Calculated properties

Q: What does HSE06 give for BiAgP₂Se₆ (R3̄, #148) (carriers: electrons)?
A: The least vertical distance from the electrons' band to the next, near its edge, in HSE06, up to 5 eV is 0.14 eV.

Q: What does HSE06 give for Ga₂BaAs₂O₇ (R32, #155)?
A: The least vertical distance from the electrons' band to the next, near its edge, in HSE06, up to 5 eV is 0.68 eV.

Task: estimate the HSE06 result for Ga₂PbO₄ (Ama2, #40).
Answer: least vertical distance from the electrons' band to the next, near its edge, in HSE06, up to 5 eV 0.58 eV

Q: What does HSE06 give for GaZnCuSe₃ (Cm, #8)?
A: The least vertical distance from the electrons' band to the next, near its edge, in HSE06, up to 5 eV is 1.86 eV.

Task: estimate the HSE06 result for KZn4P3 (R-3m).
Answer: least vertical distance from the electrons' band to the next, near its edge, in HSE06, up to 5 eV 0.73 eV

Q: What does HSE06 give for Sb₄Cl₁₃F₇ (P1, #1)?
A: The least vertical distance from the electrons' band to the next, near its edge, in HSE06, up to 5 eV is 0.89 eV and the limited density-of-states mass of the electrons in HSE06 is 0.819 mₑ.

Q: What does HSE06 give for GaCd₂AgSe₄ (Cm, #8)?
A: The least vertical distance from the electrons' band to the next, near its edge, in HSE06, up to 5 eV is 1.35 eV.

Task: estimate the HSE06 result for GaAuZnSe₃ (Cm, #8).
Answer: least vertical distance from the electrons' band to the next, near its edge, in HSE06, up to 5 eV 2.09 eV

Q: What does HSE06 give for CdAg₂GeTe₃Se (Cm, #8)?
A: The least vertical distance from the electrons' band to the next, near its edge, in HSE06, up to 5 eV is 1.62 eV and the greater of the two carriers' density-of-states masses in HSE06 is 0.353 mₑ.

Task: estimate the HSE06 result for ZnMoO2 (C2/m) (carriers: both) (remark: without spin-orbit coupling).
Answer: least vertical distance from the electrons' band to the next, near its edge, in HSE06, up to 5 eV 1.83 eV, hole mass in HSE06, in the lightest direction 0.58 mₑ, hole mass in HSE06, in the heaviest direction 19.99 mₑ, assured density-of-states mass of the holes in HSE06 4.08 mₑ, complexity factor of the holes in HSE06 5.1 and assured complexity factor of the holes in HSE06 5.1

Task: estimate the HSE06 result for GeAs₄Se₇ (P3̄m1, #164).
Answer: least vertical distance from the electrons' band to the next, near its edge, in HSE06, up to 5 eV 0.21 eV and mean electron mass within the layers in HSE06 0.157 mₑ

Task: estimate the HSE06 result for Tl₃GeTe₃ (P1̄, #2).
Answer: least vertical distance from the electrons' band to the next, near its edge, in HSE06, up to 5 eV 0.14 eV

Task: estimate the HSE06 result for Ga4SnSb2Te (I-42m).
Answer: least vertical distance from the electrons' band to the next, near its edge, in HSE06, up to 5 eV 0.12 eV

Task: estimate the HSE06 result for CuBiO₂ (P2₁/m, #11).
Answer: least vertical distance from the electrons' band to the next, near its edge, in HSE06, up to 5 eV 1.44 eV and mean electron mass within the layers in HSE06 0.61 mₑ

Q: What does HSE06 give for In2TiO5 (Pnma) (carriers: electrons)?
A: The least vertical distance from the electrons' band to the next, near its edge, in HSE06, up to 5 eV is 0.79 eV.

Task: estimate the HSE06 result for delafossite AgInO2 (R-3m).
Answer: least vertical distance from the electrons' band to the next, near its edge, in HSE06, up to 5 eV 4.22 eV

Task: estimate the HSE06 result for SnPtSe (P2₁3, #198).
Answer: least vertical distance from the electrons' band to the next, near its edge, in HSE06, up to 5 eV 0.00 eV

Q: What does HSE06 give for Ga₂MgGeN₄ (I4̄2m, #121)?
A: The least vertical distance from the electrons' band to the next, near its edge, in HSE06, up to 5 eV is 0.96 eV.

Q: What does HSE06 give for VCu₃Se₂S₂ (Cmm2, #35)?
A: The least vertical distance from the electrons' band to the next, near its edge, in HSE06, up to 5 eV is 0.16 eV and the mean mass of the heavier carrier in HSE06 is 2.20 mₑ.

Task: estimate the HSE06 result for ZnThAsN (P4/nmm, #129).
Answer: least vertical distance from the electrons' band to the next, near its edge, in HSE06, up to 5 eV 0.36 eV

Q: What does HSE06 give for In₂GeS (I4̄2d, #122)?
A: The least vertical distance from the electrons' band to the next, near its edge, in HSE06, up to 5 eV is 1.64 eV.

Q: What does HSE06 give for ZnIn₂Te₄ (zinc indium telluride) (I4̄, #82)?
A: The least vertical distance from the electrons' band to the next, near its edge, in HSE06, up to 5 eV is 0.23 eV.

Task: estimate the HSE06 result for scheelite SrWO4 (I41/a).
Answer: least vertical distance from the electrons' band to the next, near its edge, in HSE06, up to 5 eV 0.00 eV and greater of the two carriers' density-of-states masses in HSE06 3.76 mₑ

Task: estimate the HSE06 result for SiSe (silicon monoselenide) (Pmna, #53).
Answer: least vertical distance from the electrons' band to the next, near its edge, in HSE06, up to 5 eV 0.75 eV